DFT results

At the DFT-HSE06 level, a film with its surfaces parallel to the (100) planes of IrSn4 (≈13-Å-thick layer) (remark: doubtful) shows a density of states within about 0.2 eV of the Fermi energy of 0.420 states/eV per atom. At the MACE-MPA-0 (machine-learned potential) level, the (001) surface of scheelite-type CsTcO4 [I41/a] (10.4 Å film) shows a surface energy per unit area of 0.2 J/m2. According to DFT-PBEsol, a neutral Ba-site vacancy (14-fold site) in Ba3In3Ga2 [P63/mmc, hexagonal] (32-atom cell, chemical potentials of the pure elements) has a defect formation enthalpy ΔHf of 2.2 eV. According to WC, a (001) slab of Sr8Ag [I4/mmm, tetragonal] (8.8 Å thick layer) (remark: doubtful: it includes the strain energy of another functional's geometry) has a surface energy per unit area of 0.6 J/m2.